Simulation summary

PBEsol on rescaled r2SCAN geometries predicts that Cl trapped at a vacancy of Si in trinickel silicide [#221] (remark: not checked against measurements; the small cell strains the interstitial, raising its energy) has a log₁₀ cv for 50% Cl trapping at 100 °C (cv in vacancies per host atom) of -78.0, a log₁₀ cv for 50% Cl trapping at 400 °C (cv in vacancies per host atom) of -43.3 and a log₁₀ cv for 50% Cl trapping at 800 °C (cv in vacancies per host atom) of -27.2.
harmonic transition-state theory on r2SCAN+rVV10//rev-vdW-DF2 gives the reaction Ni(acac)2* → Ni(acac)* + acac* on Al/Ni-terminated NiAl(110) precovered with 21.9 Ni per nm² (1.64 nm² cell, acac: acetylacetonate) (remark: the same calculation in rev-vdW-DF2 missed its lab check on clean surfaces' barriers; may include the slab's own magnetism; the program warned about an electronic state; only an estimate, as no saddle converged; may be too fast, as any rise to the separated fragments isn't counted) a log10 of the rate constant of the forward reaction in s⁻¹ at 200 °C of 11.0, a log10 of the rate constant of the forward reaction in s⁻¹ at 300 °C of 11.6 and a log10 of the rate constant of the forward reaction in s⁻¹ at 400 °C of 12.0.
harmonic transition-state theory on r2SCAN+rVV10//rev-vdW-DF2 predicts that the reaction Al(CH3)2* + RuCl4* → Al(CH3)2Cl* + RuCl3* on the Al/Ru-terminated RuAl(110) surface (remark: the same calculation in rev-vdW-DF2 missed its lab check on barriers; the slab's lower magnetic state isn't used) has a log10 k_fwd (s⁻¹ per site, unit coverages) at 200 °C of 6.9, a log10 k_fwd (s⁻¹ per site, unit coverages) at 300 °C of 7.9, a log10 k_fwd (s⁻¹ per site, unit coverages) at 400 °C of 8.6 and a log10 of the reverse reaction rate per site in s⁻¹ at unit coverages and 300 °C of 11.0.
rev-vdW-DF2 gives AlHI on the Al-terminated (10-11) surface of Ni2Al3 a shortest bond between an Al atom of the adsorbate and an Al atom of the surface of 2.69 angstrom, a d(H_ads–Al_surf), shortest of 1.73 angstrom, an intra-adsorbate Al–H bond length of 1.75 angstrom and an intra-adsorbate Al–I bond length of 2.53 angstrom.